MACE-MPA-0 (machine-learned potential) gives Mo₈Pd (I4/mmm) (cell parameters taken from Nb₈Pd) a lowest optical phonon frequency at Γ (imaginary shown as negative) of -41.32 cm-1.

r²SCAN+D3(BJ) predicts that CaCdAsCl (R3̄m) has a lowest optical phonon frequency at Γ (imaginary shown as negative) of 51.43 cm-1.

PET-MAD-S 1.6 (machine-learned potential) gives Cu₂Al₂STe₃ (C2) a formation enthalpy of -0.54 eV per atom.

AM05 predicts that ZrV3Ru4 (P4/mmm) has a magnetization M of 0.24 μ_B/atom.

GGA-PBEsol gives Mg₂TeS (P4̄m2) an atomic volume of 27.5 A^3/atom.

PET-OMat-S (machine-learned potential) gives La₃AgN₃ (P4/mmm) a bulk modulus B of 103 GPa.

r2SCAN meta-GGA predicts that BaCuGaSn2 (I4mm) has a ρ(300 K) of 17.3 micro-ohm cm.

SevenNet-0 (machine-learned potential) predicts that Ga3AlP2Sb2 (R3m) has a bulk modulus B of 48 GPa.

PET-MAD-S 1.6 (machine-learned potential) gives SnGe₅N₈ (F4̄3m) (biaxially strained by -0.8% in the (001) plane) an orientation-averaged phonon thermal conductivity at 300 K of 31.50 W/mK, a phonon thermal conductivity perpendicular to the c-axis at 300 K of 31.73 W/mK, a lattice contribution to the c-axis thermal conductivity at 300 K of 31.04 W/mK and a mean κ_lat of the monoisotopic crystal at T = 300 K of 33.22 W/mK.

DD-r²SCANH gives ZnTe (F-43m) (+1.5% shear strain between [110] and [001]) a calculated band gap of 2.34 eV. When unstrained ZnTe (F-43m) is measured, the band gap is 2.26 eV (298 K).

DFT-LDA predicts that In₆As₅N (P31m) (remark: doubtful: it includes the strain energy of another functional's geometry) has an excess enthalpy over a mechanical mixture of P63mc InN and P63mc InAs of 47.68 meV/atom.

PBEsol+DMFT gives CsCl-type CoSi (ε_[001] = -0.5%, uniaxial) a largest lasting magnetic moment of any d shell in the paramagnetic regime of 0.255 μB, a largest instantaneous d-shell magnetic moment of 1.312 μB and a mass enhancement m*/m of 1.451.

r2SCAN meta-GGA predicts that VSn (P6/mmm) has an atomic volume of 19.7 A^3/atom.

GGA-PBEsol predicts that GaAlPSb (Pmm2) has an atomic volume of 24.3 A^3/atom.

DD-RSH-CAM predicts that 2H-YCuO2 (P63/mmc) has a calculated band gap of 5.03 eV. Experiment gives YCuO2 (phase not stated) an optical gap of 3.5 eV.

HSE06 hybrid DFT gives Pb3SnSe4 (R-3m) an atomic volume of 28.8 A^3/atom.

SevenNet-0 (machine-learned potential) predicts that Na₂SeI₄ (I4/mmm) (remark: without LO-TO splitting) has a highest Γ-point phonon frequency of 140 cm-1.

DFT-LDA gives Y₂ScInN₄ (Pmmm) a harmonic average of the effective mass of holes over crystal directions of 0.316 mₑ.

r2SCAN meta-GGA predicts that Cd₃Mg₂Se₅ (R3m) (+3.6% [11̄00]/[112̄0] shear strain) has a strain energy per atom of 2.106 meV/atom and a τ of 0.674 GPa.

SOGGA gives NiIn₄ (Pm3̄m) an atomic volume of 23.5 A^3/atom.

GGA-PBEsol gives RbKPb₂Sb₂ (P4mm) a DOS within ~0.2 eV of E_F of 0.411 states/eV per atom.

DFT-LDA predicts that CdSnS₂ (P6₃mc) has an atomic volume of 24.9 A^3/atom.

r2SCAN meta-GGA predicts that BaSrCdP2 (Cmc21) (remark: doubtful) has an electron effective mass of 0.22 mₑ.

LAK gives CuRh₂Zn (I4̄m2) (cell parameters taken from IrRh₂Zn) a magnetization M of 0.32 μ_B/atom.